Calculated properties

HSE06 predicts that Rb4Au4Se2TeS [Imm2] has a formation energy of -0.81 eV per atom. PBEsol predicts that Sc3Ga2N5 [C2/m] has a density of 5.448 g/cm³, a mean distance to the nearest neighbour of 2.163 Å, a lattice constant a of 10.14 Å, a lattice constant b of 3.106 Å, a lattice constant c of 7.589 Å and a β of the conventional cell of 118.6 °. PBEsol gives Ta3Mo2 [I4/mmm] a resistivity times mean free path, ρλ (along c) of 9.113 10⁻¹⁶ Ω m². PET-OMat-S (machine-learned potential) predicts that W2Mo2Ir3Pt [Cmm2] has a volume of 15.1 Å³ per atom. r2SCAN predicts that Sr2Al3Ge [R-3m] has a density of states within about 0.2 eV of the Fermi level of 0.398 states/eV per atom, a Drude plasma energy (mean over directions) of 4.431 eV, a Drude plasma energy (in the basal plane) of 4.620 eV, a Drude plasma energy (along c) of 4.025 eV, a resistivity times mean free path, ρλ (mean over directions) of 17.77 10⁻¹⁶ Ω m² and a resistivity times mean free path, ρλ (in the basal plane) of 16.72 10⁻¹⁶ Ω m². PBEsol gives hcp Na a bulk modulus of 8 GPa. In experiments on Na (phase not stated), the bulk modulus is 6.74 GPa (195 K, isothermal, average of several measurements). r2SCAN predicts that SrPtTeO6 [P312] (under biaxial strain of -1.5% in the (0001) plane) has a lattice constant a of 5.153 Å, a lattice constant c of 5.494 Å, a density of 6.654 g/cm³, a mean distance to the nearest neighbour of 2.008 Å, a shortest distance from O to its first shell of neighbours of 1.937 Å and a longest distance from O to its first shell of neighbours of 2.004 Å. G0W0+BSE predicts that NaS [R3m] has a binding energy of the lowest direct exciton of 0.789 eV, an energy of the lowest bright exciton of 2.803 eV and a refractive index at 589 nm with excitons of 1.967. HSE06 gives CaYAuAg [F-43m] a density of states within about 0.2 eV of the Fermi level of 0.663 states/eV per atom, a mean Fermi velocity of 6.405 10⁵ m/s, a shear modulus (Hill average) of 25.91 GPa, a Young's modulus (Hill average) of 68.12 GPa, an elastic constant C11 of 91.40 GPa and an elastic constant C12 of 46.14 GPa. optB88-vdW predicts that Ni2ZrTiO6 [R3] has a magnetic moment of 0.40 μB per atom. r²SCAN0 gives GaAlBAs3 [P3m1] a computed smallest direct gap of 1.878 eV. WC gives Ca2PdO4 [Cmmm] (remark: doubtful) a hole mass (harmonic mean over directions) of 1.565 m_e. PBEsol predicts that MgSnO3 [P2_1/m] has a volume of 13.2 Å³ per atom. r²SCAN0 predicts that BiAuTe2 [R-3m] has a computed band gap of 1.82 eV. LDA gives 1T-SiTe2 (under biaxial strain of +1.2% in the (0001) plane) a volume of 26.1 Å³ per atom. r2SCAN gives Cd3Se2Te [C222] (remark: without LO-TO splitting) a highest zone-center phonon of 180 cm⁻¹.